First-principles data

crystal; space group; system; functional; ionization potential (IP) [eV]
(11-20) ordered Cd0.6Zn0.4Se0.4Te0.6 surface; R3m; film 6.5 angstroms in thickness; hybrid DFT (HSE06); 5.9